compound, symmetry, system, method, result, measured
trigonal ZrNb₅CN₅, P3m1, pressure: 8 GPa, r²SCAN, lattice constant a 3.133 Å; lattice constant c 15.22 Å; density 8.181 g/cm³; mean distance to the nearest neighbour 2.188 Å; mean distance from the Zr site to its 6 nearest neighbours 2.237 Å, -
orthorhombic ordered NiGe₀.₅Si₀.₅, Pmn2₁, biaxially strained by +1% in the (001) plane, GGA-PBEsol, lattice constant a 3.405 Å; lattice constant b 5.303 Å; lattice constant c 5.571 Å; density 7.200 g/cm³; mean distance to the nearest neighbour 2.302 Å; shortest distance from Ge to its first shell of neighbours 2.344 Å, -
BiO2, Fm-3m, -, GGA-PBEsol, lattice constant a 5.439 Å; density 9.948 g/cm³; mean distance to the nearest neighbour 2.355 Å, -
monoclinic Mn₂AsPO₈, Pc, -, PBE+U, lattice constant a 9.346 Å; lattice constant b 5.065 Å; lattice constant c 9.038 Å; β of the conventional cell 112.9 °, -
monoclinic ordered Ta₁.₅Nb₀.₅O₅, Pm, biaxially strained by -1.6% in the (001) plane, LDA, lattice constant a 3.789 Å; lattice constant b 3.746 Å; lattice constant c 13.06 Å; density 7.126 g/cm³; mean distance to the nearest neighbour 1.904 Å; shortest distance from Nb to its first shell of neighbours 1.865 Å, -
triclinic SiO₂, P1, biaxially strained by -1% in the (001) plane, GGA-PBEsol, lattice constant a 4.889 Å; lattice constant b 7.039 Å; lattice constant c 7.173 Å; density 1.948 g/cm³; mean distance to the nearest neighbour 1.620 Å; shortest distance from O to its first shell of neighbours 1.608 Å, "unstrained SiO2 (α-tridymite, triclinic (pseudo-orthorhombic), P1): density 2.281 g/cm³"
tetragonal ordered Al₀.₇₅Ga₀.₂₅Te, I422, pressure: 3 GPa, GGA-PBEsol, lattice constant a 7.733 Å; lattice constant c 6.482 Å; density 5.664 g/cm³; mean distance to the nearest neighbour 2.781 Å; shortest distance from Al to its first shell of neighbours 2.628 Å; longest distance from Al to its first shell of neighbours 3.247 Å, -
trigonal MgSiN₂, P3m1, pressure: 3 GPa, GGA-PBE, lattice constant a 3.089 Å; lattice constant c 5.265 Å; density 3.069 g/cm³; mean distance to the nearest neighbour 1.785 Å; mean distance from the Mg site to its 4 nearest neighbours 2.003 Å, "MgSiN2 (Pna21) at ambient pressure: density 3.12 g/cm³ (X-ray density, X-ray powder diffraction)"
trigonal AgPd₆AuSn₄, P3̄m1, -, GGA-PBE, lattice constant a 4.624 Å; lattice constant c 11.55 Å; density 11.01 g/cm³; mean distance to the nearest neighbour 2.765 Å; shortest distance from Ag to its first shell of neighbours 2.875 Å; longest distance from Ag to its first shell of neighbours 3.151 Å, -
monoclinic AgBiO₂, C2/m, -, GGA-PBEsol, lattice constant a 12.39 Å; lattice constant b 3.540 Å; lattice constant c 6.614 Å; density 8.068 g/cm³; mean distance to the nearest neighbour 2.066 Å; β of the conventional cell 98.29 °, -
monoclinic Ga₆Se₇, P2₁/m, pressure: 2 GPa, GGA-PBEsol, lattice constant a 8.684 Å; lattice constant b 3.797 Å; lattice constant c 16.28 Å; density 6.095 g/cm³; mean distance to the nearest neighbour 2.531 Å; shortest distance from Se to its first shell of neighbours 2.474 Å, -
monoclinic ordered Sn₀.₂₅Ge₀.₇₅Te, C2/m, [100] axis strained uniaxially by -2.4%, r²SCAN, lattice constant a 13.89 Å; lattice constant b 4.328 Å; lattice constant c 7.503 Å; density 6.340 g/cm³; mean distance to the nearest neighbour 2.964 Å; shortest distance from Ge to its first shell of neighbours 2.924 Å, -